{"compound": "ordered Ge0.25Si0.75", "space_group": "No. 31", "method": "GGA-PBEsol", "volume per atom [A^3/atom]": 20.6}
{"compound": "BiNaSSe", "space_group": "No. 160", "method": "PET-OMat-S (machine-learned potential)", "GH [GPa]": 22.26, "Young's modulus (Voigt–Reuss–Hill average) [GPa]": 55.78, "C11 [GPa]": 76.66, "C12 [GPa]": 23.12, "C13 [GPa]": 21.79, "C33 [GPa]": 55.64}
{"compound": "rutile tin dioxide", "space_group": "No. 136", "system": "neutral H interstitial defect, 24-atom cell, O-rich", "method": "rSCAN", "remark": "doubtful: it includes the strain energy of another functional's geometry", "energy of formation [eV]": 1.07}
{"compound": "Pd3PtGe2Si2", "space_group": "Pm", "method": "GGA-PBEsol", "density ρ [g/cm3]": 9.704, "⟨dNN⟩ [Å]": 2.455, "unit cell dimension a [Å]": 5.675, "unit-cell parameter b [Å]": 3.540, "length of lattice vector c [Å]": 6.096, "conventional unit-cell parameter β [degrees]": 90.04}
{"compound": "SnMgO2", "space_group": "P21/m", "system": "neutral O vacancy (next to 3 Mg and 1 Sn), 32-atom cell", "method": "GGA-PBEsol", "average outward displacement of the defect's nearest neighbors [Å]": 0.000, "maximum change in position of a host atom [Å]": 0.520}
{"compound": "VTiO4(100)", "space_group": "No. 119", "system": "7.5 Å film", "method": "GGA-PBE", "magnetic moment per atom [μ_B/atom]": 0.14}
{"compound": "BiSb5Se9", "system": "freestanding sheet", "method": "HSE06+D3(BJ)", "E_vac − E_CBM [eV]": 4.74}
{"compound": "Sc2AgNaTe4", "space_group": "No. 123", "system": "substitutional Br on the Te site (next to 2 Ag and 4 Sc), 1 in 16", "method": "PET-OMat-S (machine-learned potential)", "substitutional energy [eV]": -0.25}
{"compound": "AlGaNP(11-20)", "space_group": "No. 156", "system": "8.7 Å film", "method": "GGA-PBEsol", "E_vac − E_CBM [eV]": 4.30}
{"compound": "Ge2Si(100)", "space_group": "No. 119", "system": "4.0 Å film, hydrogen-capped", "method": "GGA-PBE", "film thickness t between the outermost non-hydrogen atom centers [Å]": 1.967, "minimum interatomic distance excluding H atoms [Å]": 2.401}
{"compound": "NbWS2Se2", "space_group": "P3m1", "system": "neutral S vacancy (next to 3 W), 24-atom cell, from the pure elements", "method": "SevenNet-0 (machine-learned potential)", "remark": "doubtful: it includes the strain energy of another functional's geometry", "energy of formation [eV]": 2.86}
{"compound": "germanium diselenide (GeSe2)", "space_group": "No. 205", "method": "LDA", "DOS within ~0.4 eV of EF [states/eV per atom]": 0.227}